First-principles data

When ordered Hf₀.₂₅Zr₀.₅Ti₀.₂₅N (C2, #5) is calculated with r2SCAN meta-GGA, the V/N is 11.4 Å3/atom.